DFT results

the H-decorated V_O near the interface between the (100) face of orthorhombic HfO2 and amorphous SiO2 (in o-HfO2, 0.3 Å away from interface 1) was studied in TASK (remark: one site in one model; the passivant doesn't stay bonded at the defect; its depth differs with its charge; the same calculation in HSE06 missed its lab check), where its Fermi energy, from the orthorhombic HfO2 VBM, at which charge states +3 and +1 are equally stable equals 2.84 eV.